Simulation summary

Calculations on Nb2FeSr3O9 (space group P-3m1, trigonal) with DFT-PBEsol yield an E_form of -2.8 eV per atom.